LaAlO3 [I4/mcm], at 2 GPa | PBE (remark: doubtful: it includes the strain energy of another functional's geometry) | enthalpy relative to the Imma phase 0.340 meV per atom